First-principles data

DFT-r2SCAN run on Al3GaN3As in Cm finished: density of states within about 0.4 eV of the Fermi level = 0.031 states/eV per atom, highest zone-centre vibration of the computed cell = 617.5 cm⁻¹, energy of mixing from Ga4N3As and Al4N3As in the Cm structure = -33.61 meV/atom